Calculated properties

Task: estimate the rev-vdW-DF2 result for the reaction Ni(Me-amd)2* → Ni(Me-amd)* + Me-amd* on Al/Ni-terminated NiAl(110) precovered with 5.5 C2H5 per nm² (1.64 nm² cell, Me-amd: N,N'-dimethylacetamidinate) (remark: this method missed its lab check on clean surfaces' barriers; the layer rearranges into a lower form than its reference; the barrier may be far too high, as the path may not begin at the reactant's lowest pose; counts from the reactant's rearranged layer; the top may be too high, as its layer is in a higher form than the reactant's; the search may have missed a lower arrangement of the layer; the barrier may be far too high, as the top wasn't joined to the reactant; getting through the layer probably has a higher barrier; no saddle, as the path falls straight to the products).
Answer: energy of the proposed path's top above the adsorbed reactant 1.00 eV

Task: estimate the rev-vdW-DF2 result for the dissociation of MoOCl<sub>4</sub>* into MoOCl<sub>3</sub>* and Cl* on the Si-terminated Mo<sub>3</sub>Si(110) surface precovered with 8.9 Si atoms/nm² (simulation cell of 1.35 nm² in the surface plane) (remark: this method missed its lab check on clean surfaces' barriers; an adsorbed state may be short-lived; it may split as it lands; no saddle, as the path falls straight to the products; the top lies below the separated reactants or products).
Answer: energy of the proposed path's top above the adsorbed reactant -0.06 eV

Q: What does RPBE//rev-vdW-DF2 give for the reaction Si2H6* → SiH3SiH2* + H* on Si-terminated NbSi2(10-12) precovered with 5.2 I per nm² (1.53 nm² cell) (remark: the surface itself rearranges; an adsorbed state may be short-lived; the layer rearranges into a higher form than its reference, and a lower one may exist; no saddle, as the path falls straight to the products; the reactant is unbound in this method, so this means little)?
A: The energy of the proposed path's top above the adsorbed reactant is 0.05 eV.

Q: What does rev-vdW-DF2 give for the reaction Sc(MeCp)3* → Sc(MeCp)2* + (MeCp)* on Al/Sc-terminated Al3Sc(111) precovered with 6.9 H per nm² (simulation cell of 2.03 nm² in the surface plane) (remark: this method missed its lab check on clean surfaces' barriers; the surface itself rearranges; the barrier may be too high, as the path starts above the reactants' lowest state; the search may have missed a lower arrangement of the layer; no saddle was found on the path)?
A: The energy of the proposed path's top above the adsorbed reactant is 0.47 eV.

Task: estimate the optB88-vdW//rev-vdW-DF2 result for the reaction Ir(CH2CHCH2)3* → Ir(CH2CHCH2)2* + CH2CHCH2* on Ir(111) precovered with 5.6 CO per nm² (1.61 nm² cell) (remark: the same calculation in rev-vdW-DF2 missed its lab check on clean surfaces' barriers; the barrier may be too high, as the path starts above the reactants' lowest state; no saddle was found on the path).
Answer: energy of the proposed path's top above the adsorbed reactant 0.65 eV

Q: What does optB88-vdW//rev-vdW-DF2 give for the reaction SiClN(C(CH3)(NCH(CH3)2))(CH(CH3)2)* → SiN(C(CH3)(NCH(CH3)2))(CH(CH3)2)* + Cl* on Co/Si-terminated CoSi2(110) (remark: the same calculation in rev-vdW-DF2 missed its lab check; an earlier saddle may be higher; no saddle was found on the path)?
A: The energy of the proposed path's top above the adsorbed reactant is 0.54 eV.

Task: estimate the r2SCAN+rVV10//rev-vdW-DF2 result for the reaction Al(N(CH3)2)I2* → Al(N(CH3)2)I* + I* on Al-terminated D023-ZrAl3(110) (remark: the same calculation in rev-vdW-DF2 missed its lab check; no saddle was found on the path; the top lies below the separated reactants or products).
Answer: energy of the proposed path's top above the adsorbed reactant -0.05 eV and energy of the proposed path's top relative to the gas-phase reactant -3.01 eV

Task: estimate the optB88-vdW//rev-vdW-DF2 result for the reaction Mo(N(CH3)2)4* → Mo(N(CH3)2)3* + N(CH3)2* on Si-terminated tetragonal MoSi2(112) (remark: the same calculation in rev-vdW-DF2 missed its lab check; the barrier may be far too high, as the path may not begin at the reactant's lowest pose; no saddle, as the path falls straight to the products; further bonds break past the saddle).
Answer: energy of the proposed path's top above the adsorbed reactant 0.27 eV and energy of the proposed path's top relative to the gas-phase reactant -2.92 eV